β-Si3N4 [P63/m], interstitial Si, charge +3, Cs symmetry by HSE06 at r2SCAN's lattice (remark: further local modes may be missing) → d_min(Si–N) at the defect 1.742 Å
bare Ru(0001), Si atom (bonded to N and 3 C) of intact adsorbed trimethyl(pyrrolidino)silane, coverage 0.99 per nm² by r2SCAN+rVV10 → bond distance R(Si–N) 1.81 Å, Si-C bond length (min) 1.86 Å, maximum Si–C bond length 1.88 Å, z coordinate relative to the highest non-hydrogen atom of the slab without adsorbate 3.4 Å
cubic BN, Si-for-B substitution neighboring a B-site vacancy, charge state -1, Cs symmetry by r²SCAN → d_min(Si–N) at the defect 1.612 Å, total spin moment m_spin 1 μB
bare RuAl(110), Si atom (bonded to N and 3 C) of intact adsorbed SiMe3(NMe2), coverage 1.00 per nm² by r2SCAN+rVV10 → bond distance R(Si–N) 1.82 Å, Si-C bond length (min) 1.86 Å, maximum Si–C bond length 1.88 Å, z coordinate relative to the highest non-hydrogen atom of the slab without adsorbate 3.5 Å
adsorbate-free Mo(110), Si atom (in C4H12NSi; bonded to N and 2 C, and to 2 Mo of the surface) of reacted SiMe3(NMe2) (split into C4H12NSi (on Mo) and CH3 (on Mo)), surface coverage 0.89 nm⁻² by r2SCAN+rVV10 (remark: other products may be lower) → bond distance R(Si–N) 1.84 Å, Si-C bond length (min) 1.90 Å, maximum Si–C bond length 1.91 Å, minimum Si–Mo bond distance to the substrate 2.69 Å, largest Si(adsorbate)–Mo(surface) bond distance 2.77 Å, z coordinate relative to the highest non-hydrogen atom of the slab without adsorbate 2.2 Å
(101) surface of α-cristobalite SiO2 with a single-silanol density of 4.9 nm⁻², Si atom (in C4H11NSi; bonded to N and 2 C, and to O of the surface) of the adsorbed product of the step O-SiMe2(NMe2)* + H → O-SiMe2(NMeCH2)* + H2 (earlier: SiMe2(NMe2)2 binds at O-H and loses NMe2 as HNMe2), surface coverage 0.61 nm⁻² by r2SCAN+rVV10 (remark: the product may have lower forms) → bond distance R(Si–N) 1.77 Å, bond distance R(Si–C) 1.85 Å, Si(adsorbate)-O(surface) bond distance 1.64 Å, z coordinate relative to the highest non-hydrogen atom of the slab without adsorbate 1.6 Å